Computed values

| Compound | Space group | Case | experiment | Theory | Result |
|---|---|---|---|---|---|
| CaMgCu | P31m | - | - | r²SCAN | lattice parameter a 7.568 angstrom; c-axis length 4.115 angstrom |
| SrAgCrTe<sub>3</sub> (010) | P2<sub>1</sub>/m | 8.4 Å thick | - | r²SCAN+rVV10 | magnetization M 0.5 μB/atom |
| Y<sub>3</sub>Al<sub>2</sub> | P4/mbm | neutral Al on the Y site (Al<sub>Y</sub>) (6-fold site), 30 atoms/cell | - | r²SCAN | density of states N(E) averaged over approximately E<sub>F</sub> ± 0.4 eV 0.999 states/eV per atom |
| MnGeCl<sub>4</sub> | C2/m | - | - | rVV10 | softest optical mode frequency at q = 0 (negative if unstable) 63.57 cm^-1 |
| ZrRuFeSn | F-43m | neutral Fe on the Sn site (Fe<sub>Sn</sub>), 32 atoms/cell | - | PBEsol+DMFT | max. long-lived d moment (PM state) 2.864 μB; max. instantaneous d moment 3.024 μB |
| HfTi<sub>7</sub>N<sub>4</sub> (010) | Imm2 | 10.4 Å thick | - | HISS | density of states N(E) averaged over approximately E<sub>F</sub> ± 0.2 eV 0.330 states/eV per atom |
| Y<sub>3</sub>Pt<sub>2</sub>Au<sub>3</sub> | P31m | - | - | HSE06 | density of states N(E) averaged over approximately E<sub>F</sub> ± 0.4 eV 0.468 states/eV per atom |
| Cd<sub>3</sub>ZnTe<sub>4</sub> | Pmc2<sub>1</sub> | - | - | r²SCAN | hole eff. mass (directional harmonic avg.) 0.271 m₀ |
| TiTa2NbC4 | P4mm | (110) surface, 4.4 Å film | - | HSE06 | density of states N(E) averaged over approximately E<sub>F</sub> ± 0.2 eV 0.244 states/eV per atom |
| Sn<sub>3</sub>O<sub>4</sub> | P2<sub>1</sub>/c | Si dopant on a Sn site (Si<sub>Sn</sub>) (3-fold site), 1/12 substitution | - | r²SCAN+rVV10 | lattice parameter a 8.024 angstrom; lattice constant b 4.781 angstrom; c-axis length 5.725 angstrom; average of the 3 shortest interatomic distances from the doping site 1.743 angstrom; change in cell volume per atom -3.077 % |
| SrYCr<sub>2</sub>O<sub>8</sub> | I-4m2 | - | - | LDA | density of states N(E) averaged over approximately E<sub>F</sub> ± 0.4 eV 0.532 states/eV per atom; electron spin polarization in an energy window around E<sub>F</sub> 30.47 %; largest local magnetic moment (spin contribution) 0.268 μB |
| rhombohedral LaGaO3 | R-3c | - | LaGaO3 (orthorhombic perovskite, Pnma): band gap = 4.4 eV | DD-RSH-CAM | computed band-gap energy 6.7 eV |
| MnRhTe | F-43m | - | - | PET-OMat-S (machine-learned potential) | formation energy per atom -0.2 eV per atom |
| Ti2Ni5Pd | I4/mmm | - | - | PBEsol | average volume per atom 12 A^3/atom |
| MgCdZn<sub>3</sub>Te<sub>5</sub> | - | film with its surfaces parallel to the (010) planes, around 9 Å in thickness, indices relative to the ordered structure's axes | - | PBEsol | lattice parameter a 10.81 angstrom; lattice constant b 14.55 angstrom; average nearest-neighbor distance ⟨d<sub>NN</sub>⟩ 2.626 angstrom; vertical height h between the lowest and highest atoms 7.248 angstrom |
| CdAlSbS | R3m | - | - | PET-OMat-S (machine-learned potential) | bulk modulus K 47 GPa |